formula; symmetry; functional; remark; energy of mixing ΔE_mix (reference states: Fe3CoPtNi and Fe3CoPdNi, both in space group Amm2) [meV/atom]
Fe6Co2PdPtNi2; Cm; r2SCAN meta-GGA; doubtful: it includes the strain energy of another functional's geometry; -2.639